First-principles data

formula & symmetry & method & density of states within about 0.4 eV of the Fermi energy [states/eV per atom] \\
\hline
tetragonal Sc$_{4}$ZrAg$_{3}$ & P4/mmm, #123 & r2SCAN+SOC & 0.998 \\